Q: What does DFT-LDA give for Cd$_{6}$SSe$_{3}$Te$_{2}$ [C2, no. 5] (remark: doubtful: it includes the strain energy of another functional's geometry)?
A: The mixing energy relative to Cd$_{3}$Se$_{2}$Te and Cd$_{3}$S$_{2}$Te in the I-4m2 structure is 1.021 meV per atom.